{"compound": "HgZn3Te4", "space_group": "Amm2", "method": "LDA+SOC", "volume [Å³ per atom]": 28.4}
{"compound": "Cs2PoBrCl5", "space_group": "I4mm", "method": "r²SCAN", "static dielectric constant": 6.8}
{"compound": "SrCaO2", "space_group": "R-3m", "method": "GGA-PBEsol", "elastic constant C13 [GPa]": 60.72, "elastic constant C33 [GPa]": 191.9, "elastic constant C44 [GPa]": 71.38, "Poisson's ratio (Hill average)": 0.233, "longitudinal speed of sound in a polycrystal [km/s]": 6.647, "transverse speed of sound in a polycrystal [km/s]": 3.922}
{"compound": "Ti2GeO6", "space_group": "P-31m", "method": "rigid-ion Morse (force field)", "remark": "without LO-TO splitting", "highest zone-center phonon [cm⁻¹]": 868}
{"compound": "Cu2SnTe3", "space_group": "Imm2", "system": "at 6 GPa", "method": "HSE", "remark": "doubtful", "calculated smallest direct gap [eV]": 0.514}
{"compound": "PtCuAgSb", "space_group": "F-43m", "method": "HISS+SOC", "calculated band gap [eV]": 0.00}
{"compound": "CaPd2Ge2", "space_group": "I4/mmm", "method": "r²SCAN", "formation energy [eV per atom]": -0.73}
{"compound": "CaRu2SiGe", "space_group": "I4mm", "system": "in the CaCo2SiGe lattice", "method": "GGA-PBEsol", "density of states within about 0.2 eV of the Fermi level [states/eV per atom]": 0.661, "Drude plasma energy (mean over directions) [eV]": 4.671, "Drude plasma energy (in the basal plane) [eV]": 4.955, "Drude plasma energy (along c) [eV]": 4.045, "resistivity times mean free path, ρλ (mean over directions) [10⁻¹⁶ Ω m²]": 10.06, "resistivity times mean free path, ρλ (in the basal plane) [10⁻¹⁶ Ω m²]": 9.094}